{"formula": "In3AlN3P", "sg": "P3m1, no. 156", "xc": "AM05+SOC", "DOS within ~0.2 eV of EF [states/eV per atom]": 0.086}